Task: estimate the rev-vdW-DF2 result for an ordered monolayer of the phosphonic acid C4H11O3P (R-PO(OH)2 → RPO3H* + ½ H2, R = butyl) on bare (111)-oriented palladium surface (remark: not checked against measurements; r2SCAN+rVV10's magnetism here may be an artefact; a small difference, which magnifies errors).
Answer: grafting energy per additional molecule between grafting densities of 3.81 and 4.36 nm⁻² (negative = favourable) -0.6 eV and grafting energy per additional molecule between grafting densities of 4.36 and 5.09 nm⁻² (negative = favourable) -0.5 eV

Q: What does r²SCAN+rVV10 on rev-vdW-DF2 geometries give for an ordered monolayer of the carboxylic acid C8H8O2 (R-COOH → RCOO* + ½ H2, R = benzyl) on bare (111)-oriented copper surface (remark: not checked against measurements; a small difference, which magnifies errors)?
A: The grafting energy per additional molecule between grafting densities of 3.64 and 4.55 nm⁻² (negative = favourable) is -1.4 eV and the grafting energy per additional molecule between grafting densities of 4.55 and 5.21 nm⁻² (negative = favourable) is 1.3 eV.

Task: estimate the BEEF-vdW on rev-vdW-DF2 geometries result for an ordered monolayer of the carboxylic acid C12H22O2 (R-COOH → RCOO* + H*, R = undec-10-enyl, H* on a surface anion) on bare anatase TiO2(101) (remark: not checked against measurements; a small difference, which magnifies errors).
Answer: grafting energy per additional molecule between grafting densities of 2.58 and 3.45 nm⁻² (negative = favourable) -2.0 eV and grafting energy per additional molecule between grafting densities of 3.45 and 5.17 nm⁻² (negative = favourable) -0.7 eV

Q: What does rev-vdW-DF2 give for an ordered monolayer of the sulfonic acid C8H18O3S (R-SO3H → RSO3* + ½ H2, R = octyl) on bare (100)-oriented TiN surface (remark: not checked against measurements; a small difference, which magnifies errors)?
A: The grafting energy per additional molecule between grafting densities of 3.20 and 3.74 nm⁻² (negative = favourable) is -2.6 eV and the grafting energy per additional molecule between grafting densities of 3.74 and 4.48 nm⁻² (negative = favourable) is -3.4 eV.

Q: What does r²SCAN+rVV10 on rev-vdW-DF2 geometries give for an ordered monolayer of the thiol C11H25NS (R-SH → RS* + ½ H2, R = 11-aminoundecyl) on bare (110)-oriented RuAl surface (remark: not checked against measurements; r2SCAN+rVV10's magnetism here may be an artefact; a small difference, which magnifies errors)?
A: The grafting energy per additional molecule between grafting densities of 3.19 and 3.99 nm⁻² (negative = favourable) is -3.7 eV and the grafting energy per additional molecule between grafting densities of 3.99 and 5.32 nm⁻² (negative = favourable) is -2.4 eV.

Q: What does rev-vdW-DF2 give for an ordered monolayer of the thiol C6H6S (R-SH → RS* + H*, R = phenyl, H* on a surface anion) on adsorbate-free rutile-type GeO₂(110) (remark: not checked against measurements; sensitive to the slab's thickness; a small difference, which magnifies errors)?
A: The grafting energy per additional molecule between grafting densities of 2.80 and 3.74 nm⁻² (negative = favourable) is -0.1 eV.

Task: estimate the optB88-vdW on rev-vdW-DF2 geometries result for an ordered monolayer of the carboxylic acid C8H8O2 (R-COOH → RCOO* + H*, R = benzyl, H* on a surface anion) on bare (111)-oriented Cu₂O surface (remark: not checked against measurements; a non-stoichiometric surface may be more stable; a small difference, which magnifies errors; at one density or more, not every molecule is bonded to the surface; at one density or more, protons moved, so the layer isn't quite the equation's product; at one density or more, includes a rearrangement of the surface).
Answer: grafting energy per additional molecule between grafting densities of 3.23 and 4.84 nm⁻² (negative = favourable) -1.6 eV

Q: What does r²SCAN+rVV10 on rev-vdW-DF2 geometries give for an ordered monolayer of the carboxylic acid C12H24O2 (R-COOH → RCOO* + H*, R = undecyl, H* on a surface anion) on bare AlN(10-10) (remark: not checked against measurements; a small difference, which magnifies errors)?
A: The grafting energy per additional molecule between grafting densities of 2.59 and 3.24 nm⁻² (negative = favourable) is -5.8 eV and the grafting energy per additional molecule between grafting densities of 3.24 and 4.32 nm⁻² (negative = favourable) is -3.1 eV.

Q: What does optB88-vdW on rev-vdW-DF2 geometries give for an ordered monolayer of the sulfonic acid C8H18O3S (R-SO3H → RSO3* + H*, R = octyl, H* on a surface anion) on bare tetragonal SrTiO3(001), SrO-ended (remark: not checked against measurements; a small difference, which magnifies errors)?
A: The grafting energy per additional molecule between grafting densities of 2.20 and 3.30 nm⁻² (negative = favourable) is -3.7 eV and the grafting energy per additional molecule between grafting densities of 3.30 and 4.95 nm⁻² (negative = favourable) is -2.9 eV.

Q: What does optB88-vdW on rev-vdW-DF2 geometries give for an ordered monolayer of the sulfonic acid C8H18O3S (R-SO3H → RSO3* + ½ H2, R = octyl) on bare (111)-oriented silver surface (remark: not checked against measurements; a small difference, which magnifies errors)?
A: The grafting energy per additional molecule between grafting densities of 3.47 and 3.97 nm⁻² (negative = favourable) is -2.3 eV and the grafting energy per additional molecule between grafting densities of 3.97 and 4.63 nm⁻² (negative = favourable) is -2.1 eV.

Q: What does rev-vdW-DF2 give for an ordered monolayer of the carboxylic acid C13H26O2 (R-COOH → RCOO* + H*, R = dodecyl, H* on a surface anion) on bare (110)-oriented RuO₂ surface (remark: not checked against measurements; r2SCAN+rVV10's magnetism here may be an artefact; a small difference, which magnifies errors; at one density or more, not every molecule is bonded to the surface; at one density or more, protons moved, so the layer isn't quite the equation's product; at one density or more, without spin, though the layer may be magnetic)?
A: The grafting energy per additional molecule between grafting densities of 3.40 and 5.10 nm⁻² (negative = favourable) is -1.7 eV.

Q: What does r²SCAN+rVV10 on rev-vdW-DF2 geometries give for an ordered monolayer of the phosphonic acid C11H26NO3P (R-PO(OH)2 → RPO3H* + H*, R = 11-aminoundecyl, H* on a surface anion) on bare (101̄0)-oriented GaN surface (remark: not checked against measurements; a small difference, which magnifies errors; at one density or more, protons moved, so the layer isn't quite the equation's product)?
A: The grafting energy per additional molecule between grafting densities of 2.43 and 3.04 nm⁻² (negative = favourable) is -6.9 eV and the grafting energy per additional molecule between grafting densities of 3.04 and 4.06 nm⁻² (negative = favourable) is -2.9 eV.